{"formula": "YCuTe2", "sg": "P3m1", "case": "temperature: 900, bands: hse06, doping: 19", "xc": "Boltzmann transport at a constant relaxation time (r2SCAN's bands fitted to HSE06's, without spin-orbit coupling)", "Seebeck coefficient with 10¹⁹ electrons per cm³ at 900 K from the bands alone [μV/K]": -536, "conductivity mass with 10¹⁹ electrons per cm³ at 900 K [mₑ]": 0.64, "complexity factor with 10¹⁹ electrons per cm³ at 900 K": 6.2, "peak power factor with electrons at 900 K for 10 fs [μW/(cm K²)]": 97.2, "peak power factor with electrons at 900 K for 10 fs along the best axis [μW/(cm K²)]": 144.0, "ratio of the best axis's peak power factor with electrons at 900 K to the worst axis's at that doping": 31.8}
{"formula": "W2SiS6", "sg": "Aem2", "xc": "r2SCAN+rVV10", "shear modulus [GPa]": 20, "Young's modulus [GPa]": 49}
{"formula": "trigonal NaLi2Ga9Sn3P12", "sg": "P3m1", "xc": "HSE", "calculated least direct gap [eV]": 1.46}
{"formula": "monoclinic TiNb2WO8", "sg": "C2/m", "xc": "optB86b-vdW", "net moment [μB/atom]": 0.0}
{"formula": "TiRu3O8", "sg": "P21/c", "xc": "r²SCAN", "energy of formation [eV/atom]": -1.7}
{"formula": "rhombohedral SrTi(BO3)2", "sg": "R-3", "xc": "r²SCAN", "density [g/cm³]": 3.73, "energy above competing phases [meV/atom]": 8, "cohesive energy [eV/atom]": 6.64}
{"formula": "rhombohedral CoPtO3", "sg": "R-3", "xc": "r²SCAN", "bulk modulus [GPa]": 198}
{"formula": "monoclinic Y2Hf3N6", "sg": "C2/m", "case": "temperature: 300", "xc": "HSE", "lattice thermal conductivity in its best direction at 300 K by the Boltzmann equation in HSE06 [W/(m K)]": 4.80, "mean lattice thermal conductivity with one isotope of each element at 300 K by the Boltzmann equation in HSE06 [W/(m K)]": 3.98, "share of the heat-carrying phonons' scattering that is by four-phonon collisions at 300 K by the Boltzmann equation in HSE06 [%]": 18.2, "free path beyond which half of the heat is carried at 300 K by the Boltzmann equation in HSE06 [nm]": 9.3, "lattice thermal conductivity along a at 300 K by the Boltzmann equation in HSE06 [W/(m K)]": 4.69, "lattice thermal conductivity along b at 300 K by the Boltzmann equation in HSE06 [W/(m K)]": 3.46}
{"formula": "trigonal PbDyBi3Si3O13", "sg": "P3", "xc": "HSE", "remark": "4f levels left out", "calculated least direct gap [eV]": 5.00}
{"formula": "Ca6CuSn2N", "sg": "Fm-3m", "case": "temperature: 600, doping: 19", "xc": "r²SCAN", "complexity factor with 10¹⁹ electrons per cm³ at 600 K": 3.3, "ratio of the best axis's peak power factor with electrons at 600 K to the worst axis's at that doping": 1.0, "complexity factor with 10¹⁹ holes per cm³ at 600 K": 9.7, "ratio of the best axis's peak power factor with holes at 600 K to the worst axis's at that doping": 1.0}
{"formula": "tetragonal LaTa2O6", "sg": "P4/mmm", "xc": "r²SCAN", "energy of formation [eV/atom]": -3.3}
{"formula": "rhombohedral Be2SeS", "sg": "R3m", "xc": "HSE", "calculated least direct gap [eV]": 4.75, "density [g/cm³]": 3.42}
{"formula": "hexagonal metallic lead", "sg": "P6_3/mmc", "case": "spin-orbit: if heavy", "xc": "Eliashberg theory (on r2SCAN's linear response, with PBEsol's spin-orbit correction)", "coherence length without defects in r2SCAN, with any correction for spin-orbit coupling [nm]": 27, "spread of the superconducting gap over the Fermi surface in r2SCAN, with any correction for spin-orbit coupling [%]": 15, "product of λ and the phonons' mean square energy in r2SCAN, with any correction for spin-orbit coupling [meV²]": 55}
{"formula": "Li5Cu2Si2", "sg": "P-3m1", "xc": "r²SCAN", "density [g/cm³]": 3.11, "energy above competing phases [meV/atom]": 67, "cohesive energy [eV/atom]": 2.99, "states at Fermi level [per eV per atom]": 0.22}
{"formula": "monoclinic Tl6Ti2O6S", "sg": "P2_1/m", "xc": "G0W0 with spin-orbit coupling", "calculated band gap [eV]": 2.1}
{"formula": "cubic Ni4Zn3Al", "sg": "Im-3m", "xc": "r²SCAN", "energy of formation [eV/atom]": -0.3}